DFT (PBEsol) predicts that Y3Ru2Ga [P4/mmm] has an atomic volume of 20 A^3/atom.
HSE06 hybrid DFT gives ScTi3Sb2P2 [P3m1] an atomic volume of 19 A^3/atom.
rVV10 gives InHSe [P-1] an atomic volume of 25 A^3/atom.
r2SCAN+rVV10 gives WCuPtNi [I-4m2] an atomic volume of 13 A^3/atom.